{"compound": "trigonal RbKSeO3", "space_group": "#164", "method": "r²SCAN", "mass density [g/cm3]": 3.51, "E_compound − E_competing phases [meV atom⁻¹]": -7, "cohesive energy per atom [eV per atom]": 3.72}